First-principles data

Calculations on Sb_Ge (next to 1 C) in Ge2SiC in P3m1, no. 156 (1 in 18) with PBE+D3(BJ) (remark: doubtful: it includes the strain energy of another functional's geometry) yield an energy of substitution of 1.51 eV.